Calculations on CuSn6Te2 in P-62m with SG4 yield a formation energy per atom of -0.06 eV per atom. Calculations on Ag5Si2 in P-1 with SG4 yield a D(E) averaged from about 0.2 eV below to about 0.2 eV above EF of 0.306 states/eV per atom. With LDA, we obtain for Mg2Fe3Ga in R-3m a net spin moment of 1.00 μ_B/atom. Calculations on CB4Cl6O in R3m (at a pressure of 1 GPa) with r2SCAN+D3(BJ) (remark: doubtful) yield a direction-averaged hole mass mh (harmonic mean) of 5.735 m_e. Calculations on V3Ag in Pm-3m with LDA (remark: without LO-TO splitting) yield a top zone-centre optical mode of 283 cm^-1. With r2SCAN+D3(BJ), we obtain for SnVW2S8 in Imm2 ((010)-plane biaxial strain: -2.25%) a mean atomic volume of 18.3 A^3/atom. Calculations on Pb2NaYS4 in P2/m with LAK (remark: doubtful) yield an effective mass of electrons of 0.49 m_e. With WC, we obtain for copper(II) tantalate in Cmmm (remark: doubtful: it includes the strain energy of another functional's geometry) an energy relative to the P42/mnm ordering of 47.56 meV per atom. With r2SCAN, we obtain for Al3CuRh4 in R-3m a mean atomic volume of 13.1 A^3/atom. Calculations on trilithium niobate in I-42m with PBEsol yield an effective mass of electrons of 2.47 m_e. With HSE12s, we obtain for Si3N in Cmmm a computed VBM–CBM gap of 0.00 eV. With LAK, we obtain for Cd3Au4Zr2 in P-3m1 (remark: doubtful: it includes the strain energy of another functional's geometry) a formation energy per atom of -0.30 eV per atom.